{"formula": "Mo1 V1", "sg": "Pm-3m, cubic", "xc": "r²SCAN", "a [Å]": 3.060, "density [g cm⁻³]": 8.511, "mean nearest-neighbour (NN) spacing [Å]": 2.650, "mean nearest-neighbour (NN) distance of molybdenum for a coordination number of 8 [Å]": 2.650}
{"formula": "Al1 As2 In3 Sb2", "sg": "Amm2, orthorhombic", "xc": "HSE", "calculated largest eigenvalue gap in the neighborhood of the Fermi level [eV]": 0.425, "calculated HOMO-LUMO gap [eV]": 0.425}